formula, space group, system, theory, result
monoclinic Hf2 Li6 O7, "C2/c, #15", "+2.4% uniaxial strain along [100], other dimensions held", DFT (PBE), calculated E_gap 4.4 eV
ScAlN2, C2/m, "+1.6% biaxial strain in the (010) plane, other dimensions held", DFT (PBEsol), average distance from each atom to its closest neighbor 2.109 angstrom; distance from nitrogen to the closest atom in its first coordination shell 2.061 angstrom; maximum distance from N to its first-shell neighbors 2.288 angstrom